Computed values

- strontium protactinium niobium oxide SrPaNbO6 [P-31c, No. 163]: r2SCAN energy above hull 99 meV/atom, cohesive energy 6.91 eV/atom, density 5.97 g/cm³, formation energy with spin-orbit coupling -3.411 eV/atom
- Tl2(HF2)2F [P-1]: r2SCAN mean Bader basin volume (Tl) 25.4 Å³, mean Bader basin volume (H) 0.9 Å³, mean Bader basin volume (F) 16.5 Å³
- barium oxide BaO3 [Aea2, No. 41]: HSE06 calculated band gap 4.49 eV
- La3Ta2O2N5 [I4/mmm, No. 139]: r2SCAN calculated least direct gap with spin-orbit coupling 0.75 eV
- TaCoNiIr [Pmmm]: r2SCAN (remark: metallic, and in good metals electrons carry most of the heat) bulk over shear modulus 1.85, longitudinal sound speed 5.43 km/s, transverse sound speed 3.04 km/s, mean sound speed 3.38 km/s, Debye temperature 428 K, minimum lattice thermal conductivity 1.2 W/(m K)
- SrCdPF [P4/nmm, No. 129]: r2SCAN mean electron mass 0.29 electron masses
- ZrV6P4 [P-6m2]: r2SCAN unscreened plasma energy of free electrons 2.06 eV, least unscreened plasma energy over polarisations 1.83 eV, lowest plasmon 20.87 eV, sunlight absorbed by an opaque piece 42 %, daylight through a 10 nm film 20 %, width of hyperbolic range 0.00 eV
- Ti-Pd compound Ti2Pd5 [C2/c, No. 15]: r2SCAN electrons per atom (filled shells, Ti 3d) 2.7, band centre from the Fermi level (filled shells, Ti 3d) -2.38 eV, electrons per atom (filled shells, Pd 4d) 9.3, band centre from the Fermi level (filled shells, Pd 4d) -3.37 eV
- barium silver neptunium bromide BaAg2NpBr8 [P-1, No. 2]: r2SCAN+rVV10 net moment 0.25 μB per atom
- LaY3Cu2 [P4/mmm]: r2SCAN resistivity times mean free path along worst axis 28.3 ×10⁻¹⁶ Ω m²
- TaRuRhIr [Pmmm]: r2SCAN permittivity at 633 nm (ε1) 15, permittivity at 633 nm (ε2) 27
- Hf6BBi2 [P-62m, No. 189]: r2SCAN quadrupole coupling size (Bi) 35.8 MHz, highest NQR line (Bi) 5.96 MHz
- glaserite-type K3NaMo2O8 [P-3m1, No. 164]: r2SCAN hole mass (in the ab plane) 4.3 m_e, hole mass (along c) 16 m_e
- cesium magnesium fluoride Cs2Mg3F8 [C2/m, No. 12]: r2SCAN calculated band gap 6.75 eV
- Sc-Mg-Al compound Sc4Mg3Al [P4/mmm, No. 123]: r2SCAN nearest neighbours (Sc–Al) 2.97 Å, nearest neighbours (Sc–Mg) 3.08 Å
- Y-Ga compound YGa3 [R-3m, No. 166]: r2SCAN interband ε2 (0.5 eV) 78, interband ε2 (0.75 eV) 69, interband ε2 (1 eV) 53, interband ε2 (1.25 eV) 46, interband ε2 (1.5 eV) 49, interband ε2 (2 eV) 34
- La-Mg-Cu compound LaMg2Cu2 [C2/m, No. 12]: r2SCAN reflectance (450 nm) 54 %, reflectance (550 nm) 63 %, reflectance (633 nm) 65 %, reflectance (650 nm) 65 %
- lanthanum scandium iridium antimonide La2ScIr4Sb3 [P-4m2, No. 115], 193Ir Mössbauer spectrum: r2SCAN mean isomer shift against Ir metal -0.39 mm/s
- Li6Zr6HCl18 [P1]: r2SCAN shifted to the HSE06 gap calculated onset above band gap 0.03 eV, onset of direct absorption at 10 per μm 1.88 eV, direct absorption at 589 nm 0.24 per μm, efficiency of an ideal solar cell 0.5 μm thick by direct absorption 14.4 %
- La-Y-Ag compound La2YAg3 [P4/mmm, No. 123]: r2SCAN bulk modulus 60 GPa
- Sr2CoCmO6 [P-1]: HSE06 calculated band gap 1.22 eV
- lithium tin nitride Li2SnN2 [P-3m1, No. 164]: r2SCAN mean electron mass 0.28 electron masses
- potassium americium oxide KAmO3 [Pm-3m, No. 221]: r2SCAN energy above hull 3 meV/atom, cohesive energy 4.76 eV/atom, density 7.22 g/cm³, formation energy with spin-orbit coupling -2.549 eV/atom
- KScMo2O8 [P-3m1]: GW (G0W0 from r2SCAN) calculated band gap 6.35 eV
- strontium platinum zinc arsenide Sr2Pt3ZnAs4 [P-4m2, No. 115]: r2SCAN quadrupole coupling size (Zn) 2.36 MHz, highest NQR line (Zn) 0.707 MHz
- alpha-MnMoO4-type CrVO4 [C2/m]: r2SCAN+U shifted to the HSE06 gap refractive index at long wavelengths 2.24, electronic permittivity 5.02, refractive index at 589 nm 2.34, birefringence at long wavelengths 0.122, birefringence at 589 nm 0.137, Abbe number 17
- Sc6Sb2TeSe3 [C2/m, No. 12]: HSE06 calculated band gap 0.00 eV
- Rb3OsBr2F6 [P-3m1, No. 164]: r2SCAN electron density of states mass 41 m_e, effective density of conduction states at 300 K 6.5e+21 per cm³, distance to the next conduction band of its spin 0.00 eV, hole mass 12 m_e, hole density of states mass 15 m_e, effective density of valence states at 300 K 1.5e+21 per cm³
- Sr-Rh-Pd compound Sr8Rh2Pd [P-1, No. 2]: r2SCAN site moments (Rh) 0.13 μB
- Hf-Ti-Rh compound Hf2TiRh5 [Pbam, No. 55]: r2SCAN resistivity times mean free path along worst axis 21.9 ×10⁻¹⁶ Ω m²
- Tm-Ni-Ga compound Tm6Ni2Ga [Immm, No. 71]: r2SCAN mean Bader basin volume (Tm) 20.9 Å³, mean Bader basin volume (Ni) 23.8 Å³, mean Bader basin volume (Ga) 34.3 Å³
- BiCdO2Cl [P21/m, No. 11]: r2SCAN+rVV10 distance to the next valence band 0.21 eV